DFT results

When the reaction Mo(C6H6)2* → Mo(cyclo[CCHCHCHCHCH])(C6H6)* + H* on Mo(110) precovered with 9.1 NH per nm² (1.75 nm² cell) is calculated with harmonic transition-state theory on RPBE//rev-vdW-DF2 (remark: the layer rearranges into a higher form than its reference, and a lower one may exist; the barrier may be too high, as the path starts above the reactants' lowest state; may be too fast, as any rise to the separated fragments isn't counted; the reactant is unbound in this method, so this means little), the log10(kf/s⁻¹) at 200 °C is 4.2, the log10(kf/s⁻¹) at 300 °C is 5.7 and the log10(kf/s⁻¹) at 400 °C is 6.8.
When the surface reaction between Al(CH3)3Cl* and RhCl2* giving Al(CH3)2Cl* and Rh(CH3)Cl2* on rhodium (111) is calculated with harmonic transition-state theory on RPBE//rev-vdW-DF2 (remark: a pose with a barely broken bond is lower; only an estimate, as no saddle converged; further bonds break past the saddle), the log10 of the site-normalized forward rate constant in s⁻¹ at unit coverages, 200 °C is 9.1, the log10 of the site-normalized forward rate constant in s⁻¹ at unit coverages, 300 °C is 9.6 and the log10 of the site-normalized forward rate constant in s⁻¹ at unit coverages, 400 °C is 10.0.
When CH3CH2OH(ad) → CH3CH2O(ad) + H(ad) on EtCp/Ru(0001) (EtCp precoverage 1.9 × 10¹⁴ cm⁻²) (1.59 nm² cell) is calculated with harmonic transition-state theory on r2SCAN+rVV10//rev-vdW-DF2 (remark: the same calculation in rev-vdW-DF2 missed its lab check on clean surfaces' barriers), the log10(kf/s⁻¹) at 200 °C is 7.8, the log10(kf/s⁻¹) at 300 °C is 8.8, the log10(kf/s⁻¹) at 400 °C is 9.4 and the log10(k_rev/s⁻¹) at 300 °C, per site at unit coverages is 1.0.